DFT results

HSE06 run on ordered AlP0.5As0.5 in #1, neutral vacancy on the P sublattice (site 3 of 4), 32 atoms per supercell (remark: doubtful) finished: total spin magnetic moment of the cell = 0.250 μB, largest single-site spin moment (m_max) = 0.046 μB
HSE06 run on ordered Hg0.5Zn0.5O in #122, (1 1 0) face, 5.3 Å thin film finished: theoretical min. direct gap = 2.907 eV
HSE06 run on Ta5Te2, Sb substituting for Ta (next to 13 Ta and 1 Te) in a sheet, 1 in 20 (remark: doubtful) finished: vacuum work function = 4.1 eV
HSE06 run on Sc3Te2S2 in #12, (1 1 0) face, 10.7 Å thin film finished: near-Fermi-level density of states (DOS, window half-width ≈ 0.2 eV) = 0.194 states/eV per atom